DFT results

Nb4CN3 [Cmm2]
functional: rev-vdW-DF2
electronic density of states near the Fermi level (within about 0.2 eV): 0.413 states/eV per atom